[GGA-PBE] LiTaO₃ (Cmcm) (remark: doubtful: it includes the strain energy of another functional's geometry): energy relative to the R3c structure = 147.2 meV/atom